RuAl (space group Pm-3m, #221), surface step with line direction [001] on the (110) plane, one-layer step without reconstruction, taken from a (210) vicinal with 6.3 Å terraces, most stable PBEsol edge at the centre of the chemical potential window, lowest coordination at Al (CN 8), 0.5 more Al per period along the step than bulk and terraces account for, reported for the Al atom of CN 8, counting neighbours out to 3.09 Å / PBEsol / displacement Δz from the ideal bulk site along the outward normal of the vicinal surface -0.15 Å / average change from bulk in the lengths of bonds to neighboring atoms -2.4 %
a Si dangling bond (backed by three Si) with added Cl near the interface of HfO2 on Si(001), 0.7 Å into the Si from interface 2, the lower (001) face of Si against HfO2 / HSE06 (remark: one site in one model; the site was built around H, so may be tight; a lower structure may be missing; the passivant also bonds to other atoms; not checked against measurements) / defect passivation energy with chemical potentials set by Cl2 molecules (Fermi energy at Si midgap, negative if exothermic) -2.32 eV / HCl passivation energy E_pass with 1/2 H2 evolved (EF = Ev + Eg/2 of Si, exothermic if negative) -1.34 eV
a-CaMgSi2O6, reaction Ca-O + H2O → Ca-OH + H-O of one molecule with one Ca-O bond, at one representative 2.27 Å Ca–O bond, attacked Ca coordinated by 6 O, leaving O by 1 Si and 2 Ca at 117° and 135° to that bond / transition-state theory on r2SCAN+rVV10 (remark: not checked against measurements; a learned potential made the glass; other bonds change too; the search is unsure in glasses with a metal; the attacked bond doesn't fully break; no tunnelling or back reaction) / decadic logarithm of the rate in s⁻¹, normalised per bond, with the dissolved molecules in equilibrium with 1 bar of gas at 400 °C -4.5 / decadic logarithm of the rate in s⁻¹, normalised per bond, with the dissolved molecules in equilibrium with 1 bar of gas at 900 °C -0.2
amorphous In-Zn oxide (In:Zn = 1:3), O atom (bonded to 1 In and 3 Zn at 1.96 to 2.30 Å), defect-free, quenched sample 3 / LAK on r2SCAN geometries (remark: such values missed their lab check; a learned potential made the glass) / ¹⁷O quadrupolar coupling constant C_Q 1.53 MHz
β-Si3N4(0001) with 6.0 NH2 and 6.0 NH per nm², surface N atom (bonded to 2 H and Si, and to Al of the adsorbate; donating an H bond to N; level with the adsorbate-free surface's top heavy atom) beside intact adsorbed AlHMe2, coverage 0.67 per nm² / PBEsol ΔSCF on r2SCAN+rVV10 geometries (remark: its lab check passed, but had no case like this) / nitrogen 1s ionisation energy referred to the adsorbate-free surface's vacuum level after calibration against a single measured line 402.80 eV / N 1s chemical shift referenced to the substrate's own N 1s line 2.25 eV
Xe + Os system (two neutral atoms in free space), state: lowest found, energy reference: free atoms / scalar-relativistic r2SCAN (remark: not checked against measurements; lacks spin-orbit coupling, which matters here) / E_int at R = 3.25 Å -0.054 eV
superlattice of alternating (001) layers of anatase TiO2 and GeO2, 1/1 cation-layer repeat, stress σ = 0, SG I-4m2, ideal anatase axes, a ≤ b / PBEsol (remark: the same calculation in r2SCAN+rVV10 missed its lab check) / polar soft-mode frequency ωSM along a 307 cm^-1 / soft-mode frequency ωs in the b direction 307 cm^-1 / soft-mode frequency ωs in the c direction 387 cm^-1 / ratio of the soft-mode dielectric strength to the ionic permittivity along a 0.26 / soft-mode share of the b-axis lattice permittivity 0.26 / c-axis soft-mode contribution normalized to the c-axis ionic dielectric constant 0.11
diamond cubic Si (space group Fd-3m), Mn on Si's site, charge -2, spin 5/2, about Td symmetry, nucleus: Si with 4 Si at 2.33 to 2.36 Å, 3.87 Å from the atom with the most spin, mean of 12 alike / r2SCAN on HSE06 geometries / local spin population from Voronoi analysis 0.019 electrons
the gas-phase dissociation SeH(SH) → SeH + SH / r2SCAN-D4//ωB97X-D3(BJ) (remark: not checked against measurements) / dissociation energy at 0 K 2.34 eV
gas-phase dissociation GeH(OMe) → Ge(OMe) + H / ωB97M-V//ωB97X-D3(BJ) (remark: not checked against measurements) / dissociation energy at 0 K 2.90 eV
H-covered Ge(001)-2×1, strained by −3.0% in its plane, reaction H* + H* → H2(g) (recombinative desorption) with one atom from each of two neighbouring top atoms that aren't dimerised (GeH-H and GeH-H), 2.41 nm² cell / HSE06-D3(BJ)//r2SCAN+rVV10 (remark: r2SCAN+rVV10 missed its lab check on barriers; a lower path may exist) / forward reaction barrier, Ea,fwd 2.16 eV / reverse activation barrier measured from the adsorbed final state 2.20 eV
Sc–N bond cleavage in Sc(OH)2(H2O)-NHSc(OH)2(H2O) (a cluster model of ScN) by OH⁻ in aqueous solution, microsolvated by 3 additional H2O, c(etchant) = 1 mol/L, bond hydrolysis / ωB97M-V/SMD//B3LYP-D4 (remark: this method missed its lab check; the change with temperature is unreliable; the metal has fewer neighbors than in many solids, so may react far more easily than its film; the metal may hold too few waters; ωB97M-V's barriers on metals are below measured ones; forms with a further bridge, which can be much lower, were left out) / largest free energy barrier at 80 °C measured from the reactants or any preceding minimum 45.0 kJ/mol / decadic logarithm of the Eyring–Polanyi rate per bond in s⁻¹ at 80 °C with etchant at 1 mol dm⁻³ 6.2